When a (10-14) slab of Ti-Nb-Sn compound Ti3Nb3Sn2 [#155] is calculated with r2SCAN, the electron work function is 3.85 eV.